Q: What does RPBE give for Sc at the Σ3 (111)[1-10] symmetric tilt grain boundary in bcc Mo (1.45 solute atoms per nm²) (remark: the same calculation in r2SCAN missed its lab check)?
A: The most negative segregation energy among the sites, from the most stable site in bulk Mo (negative = attractive) is -0.41 eV.